First-principles data

Q: What does ωB97M-V//ωB97X-D3(BJ) give for gaseous CoFCl2 (name: dichlorofluorocobalt)?
A: The cobalt 3d content of the orbital vacated by vertical electron removal is 91 %, the cobalt 4s content of the orbital vacated by vertical electron removal is 6 % and the √⟨r²⟩ of the orbital emptied upon vertical ionization is 0.8 Å.

Task: estimate the r2SCAN+rVV10 result for a single W adatom on Si(100)-(2×1), with one OH and one H on each dimer, and every OH on the same side of the row (adsorbate–surface reactions permitted) (remark: this method missed its lab check; an atom lies within the surface; it reacts with the surface, and a lower structure may well be missing).
Answer: energy released on adsorbing a free atom from vacuum (positive if exothermic) 4.37 eV